{"compound": "MoSiN2", "space_group": "P3m1", "method": "PET-MAD-S 1.6 (machine-learned potential)", "enthalpy of formation [eV per atom]": -0.79}
{"compound": "MgCdTe2", "space_group": "Pm", "method": "DFT-PBEsol", "enthalpy of formation [eV per atom]": -0.55}
{"compound": "CsClF2", "space_group": "R-3m", "method": "r²SCAN+D4", "enthalpy of formation [eV per atom]": -1.85}
{"compound": "AlGa4In2N7", "space_group": "Imm2", "method": "DFT-PBEsol", "remark": "doubtful: two programs disagree under PBEsol", "enthalpy of formation [eV per atom]": -0.50}
{"compound": "Ba2CaPbTe4", "space_group": "P2/m", "method": "DFT-PBEsol", "enthalpy of formation [eV per atom]": -1.38}
{"compound": "PtRuHfSc", "space_group": "F-43m", "method": "DFT-HSE06", "enthalpy of formation [eV per atom]": -1.04}
{"compound": "Ga2SbN2As", "space_group": "P3m1", "method": "DFT-HSE06", "remark": "doubtful: it includes the strain energy of another functional's geometry", "enthalpy of formation [eV per atom]": 0.30}
{"compound": "RuW4Ta2", "space_group": "R-3m", "method": "SOGGA", "enthalpy of formation [eV per atom]": -0.09}
{"compound": "SnRhSr", "space_group": "P4/nmm", "method": "SevenNet-l3i5 (machine-learned potential)", "enthalpy of formation [eV per atom]": -0.67}
{"compound": "In2AgZr", "space_group": "P4/mmm", "method": "DFT-PBEsol", "enthalpy of formation [eV per atom]": -0.31}
{"compound": "InSc5N6", "space_group": "P2/m", "method": "PET-MAD-S 1.6 (machine-learned potential)", "enthalpy of formation [eV per atom]": -1.84}
{"compound": "VPdS2", "space_group": "P-6m2", "method": "AM05", "enthalpy of formation [eV per atom]": -0.79}